orthorhombic In4NP2Bi (Pmm2) by r2SCAN => density 6.061 g cm⁻³, mean nearest-neighbour distance 2.475 Å, a 4.010 Å, cell parameter along the b axis 4.120 Å, c lattice constant 12.34 Å, average distance from the In site to the atoms in its nearest-neighbour shell 2.432 Å